{"formula": "Sb2Se3(101) (Pnma) on Cu3NbS4(110) (P-43m)", "xc": "r2SCAN+rVV10", "minimum distance across the interface d_min [Å]": 2.31}
{"formula": "Ru5Si3(110) (Pbam) on Si3N4(10-10) (P63/m)", "xc": "r2SCAN+rVV10", "minimum distance across the interface d_min [Å]": 1.92, "interface dipole potential step ΔV [eV]": -0.56}
{"formula": "C2/m CuAl(001) on F-43m ZnSe(100)", "xc": "r2SCAN+rVV10", "minimum distance across the interface d_min [Å]": 2.44, "interface dipole potential step ΔV [eV]": -0.25}
{"formula": "TiSi(210) (Pnma) on Sb2TeSe2(0001) (R3m)", "xc": "r2SCAN+rVV10", "minimum distance across the interface d_min [Å]": 2.81}
{"formula": "P4/mmm Ba2Nb5O9(001) on P-4m2 AlInAs2(001) [zincblende (100)]", "xc": "r2SCAN+rVV10", "minimum distance across the interface d_min [Å]": 2.26, "interface dipole potential step ΔV [eV]": -0.67}
{"formula": "TiW(110) (Fd-3m) [bcc (110)] on SrBi2O4(100) (C2/m)", "xc": "r2SCAN+rVV10", "minimum distance across the interface d_min [Å]": 1.88, "interface dipole potential step ΔV [eV]": 2.79}
{"formula": "Pm-3m Ti3AlC(100) on Cmc21 Ag2GeS3(110)", "xc": "r2SCAN+rVV10", "minimum distance across the interface d_min [Å]": 2.03, "interface dipole potential step ΔV [eV]": -0.55}
{"formula": "Hf(0001) (P63/mmc) on Ba2NF(10-14) (R-3m)", "xc": "r2SCAN+rVV10", "minimum distance across the interface d_min [Å]": 2.00, "interface dipole potential step ΔV [eV]": 3.53}